Computed values

Within DFT-PBEsol, cubic Lu2Zr2S7 (Fd-3m) (on the lattice of La2Zr2S7) is found to have a Poisson's ratio (Hill average) of 0.334, a longitudinal speed of sound in a polycrystal of 4.401 km/s, a transverse speed of sound in a polycrystal of 2.195 km/s and an elastic Debye temperature of 254.0 K.
Within DFT-PBEsol, cubic Fe7Al (Fm-3m) is found to have a density of states within about 0.2 eV of the Fermi level of 1.360 states/eV per atom, a spin polarisation near the Fermi level of 6.68 % and a largest spin moment on one atom of 2.126 μB.
Within hybrid DFT (HSE06), LiAlSiGeO6 (P2) (+1% biaxial strain in the (010) plane) is found to have a computed band gap of 6.2 eV.
V2Se3 (R-3) was studied in DFT (r2SCAN), where its density of states within about 0.2 eV of the Fermi level equals 0.804 states/eV per atom, its spin polarisation near the Fermi level equals 76.91 % and its largest spin moment on one atom equals 2.018 μB.
Within SevenNet-l3i5 (machine-learned potential), monoclinic PbPdSe2O6 (C2/c) is found to have a volume of 17 Å³/atom.
Within MS-PBEl, SrMg3SiN4 (Cm) is found to have an electron effective mass of 0.30 m_e.
monoclinic Sn2Sb2Te3S2 (Cm) was studied in DFT (r2SCAN), where its shortest distance from Sn to its first shell of neighbours equals 2.714 Å and its longest distance from Sn to its first shell of neighbours equals 3.298 Å.
Within DFT-PBEsol, orthorhombic Pb2SnS3 (Pmmn) (+0.5% biaxial strain in the (001) plane) is found to have a volume of 25 Å³/atom.